Simulation summary

Crystal	Space group	System	Functional	Remark	Result
ordered Ru$_2$As$_{0.5}$P$_{0.5}$	P4mm	-	rev-vdW-DF2	doubtful: it includes the strain energy of another functional's geometry	ΔE$_f$ -0.06 eV per atom
Sn$_3$CrRbO$_8$	Cm	-	r²SCAN	-	largest local magnetic moment (spin contribution) 2.910 μ_B
ordered Sn$_{0.75}$Si$_{0.25}$S$_{0.5}$Se$_{1.5}$	P$\bar{3}$m1	lattice fixed to that of Sn$_3$GeS$_2$Se$_6$	GGA-PBEsol	-	calculated minimum direct band gap 0.709 eV
Sn2Ge5Si5	P3m1	-	r²SCAN	-	unit-cell parameter a 4.050 Å; c 19.86 Å; mass density 4.361 g cm⁻³; mean nearest-neighbour (NN) spacing 2.424 Å
Fe$_2$ZnSe$_4$	Fd$\bar{3}$m	non-spin-polarized	DFT-LDA	-	calculated E$_g$ 0.00 eV
Co$_4$V$_3$TiSi$_4$	Pm	-	GGA-PBEsol	-	DOS within ~0.4 eV of E$_F$ 0.757 states/eV per atom
ScZnSi	P-6m2	-	GGA-PBE	-	ΔE$_f$ -0.51 eV per atom
Li6SiWS8	P-42m	-	PET-MAD-S 1.6 (machine-learned potential)	-	C11 27.31 GPa; C12 2.03 GPa; C13 2.60 GPa; C33 27.28 GPa; C44 2.74 GPa
SnSi5C6	C2	-	SevenNet-0 (machine-learned potential)	-	average volume per atom 11.4 A^3/atom
TiZrN$_2$O	Cm	-	GGA-PBEsol	-	distance from nitrogen to the closest atom in its first coordination shell 1.931 Å; maximum distance from N to its first-shell neighbors 2.311 Å
Ta$_2$Zn$_4$O$_9$	P$\bar{3}$c1	-	r²SCAN	-	average volume per atom 11.0 A^3/atom
ordered GeS$_{0.5}$Te$_{0.5}$	Pm	under biaxial strain of +1.6% in the (001) plane, other dimensions fixed	GGA-PBEsol	-	calculated E$_g$ 0.34 eV
Hf3ZrSi4S4	I4mm	-0.8% biaxial strain in the (100) plane	GGA-PBE	-	average in-plane stress (σ$_{xx}$ + σ$_{yy}$)/2 (tensile > 0) -2.410 GPa
MgCdZn2O4	P3m1	-1.5% biaxial strain in the (0001) plane, other dimensions held	GGA-PBE	-	mean nearest-neighbour (NN) spacing 1.998 Å; distance from magnesium to the closest atom in its first coordination shell 1.973 Å; maximum distance from Mg to its first-shell neighbors 1.994 Å
LiPtSc$_2$	Fm$\bar{3}$m	lattice fixed to that of Sc$_2$PtGa	GGA-PBE	-	mean nearest-neighbour (NN) spacing 2.889 Å; average nearest-neighbor distance at the 8-coordinate Li site 2.889 Å
Sn$_4$C$_3$Ge	P3m1	-0.75% strain applied along the [0001] axis	rev-vdW-DF2	-	DOS within ~0.2 eV of E$_F$ 0.214 states/eV per atom
NiCoFe	Imm2	+3% equibiaxial strain in (001)	MEAM (force field)	-	ΔE vs. the undeformed cell 19.05 meV per atom; average in-plane stress (σ$_{xx}$ + σ$_{yy}$)/2 (tensile > 0) 8.737 GPa
La4Ni3O8	I4/mmm	-	GGA-PBE	-	near-E$_F$ spin polarization -33.56 %; largest local magnetic moment (spin contribution) 0.533 μ_B
CdZnSn4O10	Amm2	+1% biaxial strain in the (010) plane	r²SCAN	-	average volume per atom 13.8 A^3/atom
CsCl-type rhodium aluminide	-	under 2.5 GPa pressure	DFT-LDA	-	average volume per atom 12.7 A^3/atom
AlBNSb	P$\bar{6}$m2	-	PET-MAD-S 1.6+D3(BJ) (machine-learned potential)	-	average volume per atom 18.3 A^3/atom
CsTiSSe	Pmm2	-	GGA-PBEsol	doubtful: it includes the strain energy of another functional's geometry	ΔE$_f$ -1.01 eV per atom
PtCo$_2$Nb	P4/mmm	-1% strain applied along the [110] axis	PET-OMat-S (machine-learned potential)	-	ΔE vs. the undeformed cell 1.467 meV per atom; axial stress under uniaxial loading (tensile positive) -3.502 GPa
T2-MgAl2C2	P-3m1	-2.4% biaxial strain in the (11-20) plane	GGA-PBEsol	-	calculated E$_g$ 1.49 eV